transition-state theory on optB88-vdW//r²SCAN+rVV10 gives the reaction O-H* + HfCl4 → O-HfCl3* + HCl at a full inhibitor layer of methanethiol (bound by MeSH + OH* → CH3S* + H2O; 3.3 per nm²), less one molecule per cell, on amorphous HfO2 surface with an OH density of 6.7 nm⁻² (1.19 nm² periodic slab, gas held at 10 Pa) (remark: not checked against measurements; from a constrained structure, not a true saddle; one patch of a glass that a learned potential made; with estimated vibrations) a log10 of the rate constant from the adsorbed state in s⁻¹ at 250 °C of 3.5 and a base-10 logarithm of the reactive sticking coefficient, 250 °C of -0.1.

r²SCAN+rVV10 predicts that H2O adsorbed on a full inhibitor layer of aniline (bound by aniline → C6H6N* + ½ H2; 2.7 per nm²) on bare W(110) (1.48 nm² cell) (remark: this method missed its lab check on layers' densities and losses) has an energy of molecular adsorption, with negative values meaning bound of -0.42 eV.

transition-state theory on rev-vdW-DF2//r²SCAN+rVV10 predicts that the reaction Mo(CO)6 → Mo(CO)5* + CO* at a full inhibitor layer of octylphosphonic acid (bound by OctPO3H2 → PC8H18O3* + ½ H2; 5.9 per nm²), less one molecule per cell, on bare Mo(110) slab (1.54 nm² periodic slab, gas held at 10 Pa) (remark: not checked against measurements; from a constrained structure, not a true saddle; other bonds change too; the inhibitors move aside, over an unknown barrier; the reference layer relaxed to a lower form; the top may be a constrained point on the way into the layer; with estimated vibrations) has an Arrhenius parameter Ea for the rate constant from the adsorbed state at 250 °C of 4.44 eV, a log10 of the rate constant from the adsorbed state in s⁻¹ at 250 °C of -33.8 and a base-10 logarithm of the reactive sticking coefficient, 250 °C of -46.5.

optB88-vdW//r²SCAN+rVV10 gives the reaction Cu(dmap)2 → Cu(dmap)* + dmap* (Cu(dmap)2 = bis(1-dimethylamino-2-propoxo)copper) at a full inhibitor layer of aniline (bound by aniline → C6H6N* + ½ H2; 4.5 per nm²) on bare TiN(100) (1.78 nm² cell) (remark: not checked against measurements; a surface atom is drawn up, over an unknown barrier; from a constrained structure, not a true saddle) a saddle-point energy relative to the isolated reactants of 3.70 eV and a transition-state destabilization by the inhibitor (positive if raised), inhibited minus uninhibited surface at their respective best sites of 7.38 eV.

transition-state theory on optB88-vdW//r²SCAN+rVV10 gives the reaction RuH(PhEt)* + H2 → RuH(H2)* + PhEt on Si(100)-(2×1), with one H on each dimer atom, carrying the product of Ru(PhEt)(Et-chd) → Ru(PhEt)* + Et-chd (1.18 nm² cell, gas at 10 Pa) (remark: not checked against measurements; a lower path may exist; the precursor's own reaction is doubtful; the products lie above the transition state) an Arrhenius parameter Ea for the rate constant from the adsorbed state at 250 °C of 1.18 eV, a log10 of the rate constant from the adsorbed state in s⁻¹ at 250 °C of 0.7 and a base-10 logarithm of the reactive sticking coefficient, 250 °C of -13.7.

transition-state theory on rev-vdW-DF2//r²SCAN+rVV10 predicts that bis(ethylcyclopentadienyl)ruthenium adsorbed on a full inhibitor layer of (dimethylamino)trimethylsilane (bound by SiMe3(NMe2) → SiC5H14N* + ½ H2; 2.0 per nm²), less one molecule per cell, on bare Cu(100) slab (slab cell with a surface area of 1.01 nm²) (remark: not checked against measurements; crowded by its periodic images; with estimated vibrations) has a molecular desorption activation energy from the local Arrhenius slope at 250 °C of 0.76 eV, a log10 of the molecular desorption rate constant in s⁻¹ at 150 °C of 9.1, a log10 of the molecular desorption rate constant in s⁻¹ at 250 °C of 10.9 and a log10 of the molecular desorption rate constant in s⁻¹ at 350 °C of 12.1.

transition-state theory on HSE06-D3(BJ)//r²SCAN+rVV10 predicts that the reaction [C4H12NSi]* + Ru(tmm)(CO)3 → [C4H12NSi]Ru(tmm)(CO)2* + CO (Ru(tmm)(CO)3 = tricarbonyl(trimethylenemethane)ruthenium) at a full inhibitor layer of bis(dimethylamino)dimethylsilane (bound by SiMe2(NMe2)2 + H* → SiC4H12N* + C2H7N; 2.0 per nm²), less one molecule per cell, on Mo native oxide, modeled as a-MoO3 with 4.1 OH/nm² (1.46 nm² periodic slab, gas held at 10 Pa) (remark: not checked against measurements; from a constrained structure, not a true saddle; its electronic state is in doubt; one patch of a glass that a learned potential made; with estimated vibrations) has a log10(net TOF / s⁻¹) at 150 °C, without competing reactions of -11.0, a log10(net TOF / s⁻¹) at 250 °C, without competing reactions of -9.2 and a log10(net TOF / s⁻¹) at 350 °C, without competing reactions of -7.9.

transition-state theory on HSE06-D3(BJ)//r²SCAN+rVV10 gives the reaction MoCl5 → MoCl4* + Cl* at a full inhibitor layer of acetic acid (bound by AcOH + OH* → C2H3O2* + H2O; 3.4 per nm²), less one molecule per cell, on a-WO3 surface (4.1 OH nm⁻²) representing the native oxide of tungsten (1.46 nm² periodic slab, gas held at 10 Pa) (remark: not checked against measurements; a higher saddle may lie on the way; an unconfirmed saddle; one patch of a glass that a learned potential made; the product can fall back, so it assumes a further step that takes 1 s; with estimated vibrations) a log10(net TOF / s⁻¹) at 250 °C, without competing reactions of -1.1, a log10(net TOF / s⁻¹) at 400 °C, without competing reactions of -3.8 and a log10(net TOF / s⁻¹) at 550 °C, without competing reactions of -5.6.

optB88-vdW//r²SCAN+rVV10 gives the reaction MoCl5 → MoCl4* + Cl* on bare Ru(10-10) slab (slab cell with a surface area of 0.92 nm²) (remark: not checked against measurements; its electronic state is in doubt; r2SCAN+rVV10's magnetism here may be an artefact) an E(adsorbed products) − E(separated reactants) of -7.40 eV.

r²SCAN+rVV10 gives the reaction Ru(EtCp)2 → C14H17Ru* + H* (by C-H scission, and then H2O leaves to the gas; Ru(EtCp)2 = bis(ethylcyclopentadienyl)ruthenium) at a full inhibitor layer of 3-hexyne (bound by hexyne + H* → C6H11*; 2.8 per nm²), less one molecule per cell, on native oxide of Co metal (wurtzite CoO(0001) model, 5.7 bridging OH groups per nm²) (slab cell with a surface area of 1.40 nm²) a Bader partial charge on the reacting Co atom in the transition-state structure of 1.21 e, a Bader partial charge on the reacting O atom in the transition-state structure of -1.24 e, a Bader partial charge on the reacting C atom in the transition-state structure of -0.47 e and a Bader partial charge on the reacting H atom in the transition-state structure of 0.53 e.

transition-state theory on r²SCAN+rVV10 predicts that the reaction Co(C5H5)* + H2 → CoH* + CpH on amorphous Si3N4 with 4.3 NH2 and 4.3 NH per nm², carrying the product of N-H* + CoCp2 → N-Co(C5H5)* + CpH (1.16 nm² periodic slab, gas held at 10 Pa) (remark: not checked against measurements; its edge-sharing tetrahedra may be unusually reactive; one patch of a glass that a learned potential made; the precursor's own reaction is doubtful; the reference surface relaxed to a lower form; the slab has a lower form) has a base-10 logarithm of the reverse rate coefficient in s⁻¹ at 250 °C of 12.9, an Ea for desorption of the gaseous product (Arrhenius, 250 °C) of 1.05 eV, a log10 of the prefactor of desorption of the gaseous product in s⁻¹ at 250 °C of 17.3, a log10 of the desorption rate constant of the gaseous product in s⁻¹ at 250 °C of 7.1 and a base-10 logarithm of the reactive sticking coefficient, 250 °C of -12.0.

ωB97M-V//r²SCAN+rVV10 gives Mo(CO)6 adsorbed on hydroxylated (0001) surface of wurtzite ZnO with 5.6 bridging OH groups per nm² (slab cell with a surface area of 1.08 nm²) (remark: not checked against measurements; the polar slab has an unscreened field) an energy of molecular adsorption, with negative values meaning bound of -0.59 eV.

transition-state theory on optB88-vdW//r²SCAN+rVV10 predicts that the reaction Ru(EtCp)* + H2 → RuH* + EtCpH on amorphous TiO2 with 4.1 OH per nm², carrying the product of O-H* + Ru(EtCp)(NC4H4) → O-Ru(EtCp)* + pyrrole (1.46 nm² cell, gas at 10 Pa) (remark: not checked against measurements; from a constrained structure, not a true saddle; one patch of a glass that a learned potential made; with estimated vibrations) has a log10(net TOF / s⁻¹) at 150 °C, without competing reactions of -14.8, a log10(net TOF / s⁻¹) at 250 °C, without competing reactions of -11.0, a log10(net TOF / s⁻¹) at 350 °C, without competing reactions of -8.5 and a log10(net TOF / s⁻¹) at 450 °C, without competing reactions of -6.8.

transition-state theory on optB88-vdW//r²SCAN+rVV10 gives bis(N,N'-diisopropylacetamidinato)manganese adsorbed on amorphous SiO2 surface with an OH density of 4.1 nm⁻² (slab cell with a surface area of 1.45 nm²) (remark: not checked against measurements; one patch of a glass that a learned potential made; the slab has a lower form) a molecular desorption activation energy from the local Arrhenius slope at 250 °C of 2.06 eV, a log10 of the molecular desorption rate constant in s⁻¹ at 150 °C of -2.9, a log10 of the molecular desorption rate constant in s⁻¹ at 250 °C of 1.8, a log10 of the molecular desorption rate constant in s⁻¹ at 350 °C of 4.9 and a log10 of the molecular desorption rate constant in s⁻¹ at 450 °C of 7.2.

transition-state theory on r²SCAN+rVV10 (no better than guessing on published processes) predicts that the initial uptake of bis(ethylbenzene)molybdenum with no inhibitor on oxidised Co versus amorphous SiO2 pair: wurtzite CoO(0001) (5.7 bridging OH nm⁻²) against SiO2 with 4.1 OH nm⁻² (at 10 Pa precursor) (remark: this method missed its lab check on sticking probabilities; first steps on ideal surfaces, not a film's selectivity; one patch of a glass that a learned potential made; the limits are for a further step that takes 1 s or no time; the slab has a lower form; this approach missed its lab check on selectivity; uptake on SiO2 is rough; uptake on oxidised Co may be too low) has a log₁₀ of uptake rate on oxidized Co over SiO2 (lower limit, 150 °C) of 1.6, a log₁₀ of uptake rate on oxidized Co over SiO2 (lower limit, 250 °C) of 1.4, a log₁₀ of uptake rate on oxidized Co over SiO2 (lower limit, 350 °C) of 1.3, an upper limit of log10 of the uptake rate on oxidized Co over that on SiO2 at 150 °C of 3.1, an upper limit of log10 of the uptake rate on oxidized Co over that on SiO2 at 250 °C of 5.2 and an upper limit of log10 of the uptake rate on oxidized Co over that on SiO2 at 350 °C of 6.7.

r²SCAN+rVV10 gives the reaction Ru(PhEt)(Et-chd·H)* + H2 → RuH(PhEt)* + Et-chd·H2 on hydroxylated monoclinic ZrO2(-111), with 4.5 bridging OH per nm², carrying the product of O-H* + Ru(PhEt)(Et-chd) → O-Ru(PhEt)(Et-chd·H)* (slab cell with a surface area of 1.33 nm²) a r(Ru–H) for the bond formed, product structure of 1.56 Å.